With r2SCAN+rVV10, we obtain for an InAs(331) slab a γ_surf of 0.89 J/m2. In experiments on InAs (F-43m), the surface energy is 0.43 J/m² (single crystal, (110) face, indentation).

With DFT-r2SCAN, we obtain for the (010) surface of Cd2Al2O5 (Cc) a γ_surf of 1.27 J/m2.